FrRb2SbTe4 (No. 121) by DFT (r2SCAN) => computed smallest valence-to-conduction band gap at the same k-point 0.948 eV